Simulation summary

According to PBEsol, SrAgBiSe3 in P21/m (remark: without LO-TO splitting) has a highest zone-center phonon of 161 cm-1.
According to PBEsol, CoPdNi4 in P3m1, No. 156 (remark: without LO-TO splitting) has a highest zone-center phonon of 300 cm-1.
At the PBEsol level, ScTiO in P4/nmm, No. 129 (remark: without LO-TO splitting) shows a highest zone-center phonon of 453 cm-1.
At the PBEsol level, Sr2Pd2Zn3 in C2/m (remark: without LO-TO splitting) shows a highest zone-center phonon of 216 cm-1.
At the PBEsol level, ZnIn8 in I4/mmm (remark: without LO-TO splitting) shows a highest zone-center phonon of 113 cm-1.
At the PBEsol level, Ti2RuNiGe2 in Pmn21 (remark: without LO-TO splitting) shows a highest zone-center phonon of 310 cm-1.
At the PET-OMat-S (machine-learned potential) level, Co2PdNi in I-4m2, No. 119 (remark: without LO-TO splitting) shows a highest zone-center phonon of 244 cm-1.
According to PBEsol, RbNa2SbO4 in I-42m, No. 121 (remark: without LO-TO splitting) has a highest zone-center phonon of 695 cm-1.